First-principles data

Ta3Co8Al (C2/m, monoclinic) by PBE -> shortest Ta–neighbor distance in the first coordination shell 2.515 Å, longest Ta bond length in the first coordination shell 2.820 Å